compound  symmetry  theory  computed direct band gap [eV]
CsGeClI2  Pmmm  HSE06@PBE  2.733